a single H adatom on bare rutile TiO2(110) by transition-state theory on PBEsol (remark: the same calculation in r2SCAN+rVV10 missed its lab check on barriers; depends on the slab's thickness; the prefactor is assumed, and may be tenfold off) -> hop frequency per pathway in the second easiest direction at 25 °C 4.1e-22 s⁻¹, hop frequency per pathway in the second easiest direction at 100 °C 3.8e-15 s⁻¹, hop frequency per pathway in the second easiest direction at 250 °C 3.6e-07 s⁻¹, hop frequency per pathway in the second easiest direction at 400 °C 0.010 s⁻¹
Nb(110) with 3.3×10¹⁴ Cl/cm² on its terrace, etch step *NbO + *Cl → NbOCl(g) (the Nb is an adatom, and takes Cl from the terrace), simulation cell with a 1.23 nm² cross-section parallel to the surface by rev-vdW-DF2//r²SCAN+rVV10 (remark: not checked against measurements; its electronic state is in doubt; the open-shell product is less sure) -> E_rxn to the isolated products 5.49 eV
indium gallium oxide (amorphous, 1 In per 5 Ga), O atom (bonded to 1 In and 2 Ga; 2.27 Å from the defect) at an O vacancy holding one H (charge +1; as H on metal; the missing O was bonded to 3 Ga; nearest metals Ga at 2.0 Å, Ga at 2.2 Å, Ga at 2.7 Å, Ga at 3.0 Å and Ga at 3.3 Å) by HSE06 on r²SCAN geometries (remark: such values missed their lab check; a learned potential made the glass; includes a lasting rearrangement of the glass) -> ¹⁷O quadrupolar coupling constant C_Q 6.18 MHz
SnBr4 adsorbed on α-cristobalite SiO2(101) with 4.9 single silanols per nm², coverage 0.61 per nm², intact by r²SCAN+rVV10 -> deformation energy of the surface 0.13 eV, ΔE_def of the adsorbate 0.25 eV, interaction energy of the deformed adsorbate and surface -0.98 eV, nonlocal dispersion contribution to the adsorption energy -0.34 eV, ΔZPVE upon adsorption 0.01 eV, highest harmonic ν̃ of the adsorbate 273 cm-1